First-principles data

compound, space group, case, functional, formation energy with Fermi level at valence band top (charge +1) [eV], formation energy with Fermi level at valence band top (charge 0) [eV], formation energy with Fermi level at valence band top (charge -1) [eV]
LaSiBO5, P31, "Si_B, Δμ at the growth limit of lowest defect ΔH_f", r2SCAN with HSE06 band edges, -3.12, 2.24, 7.07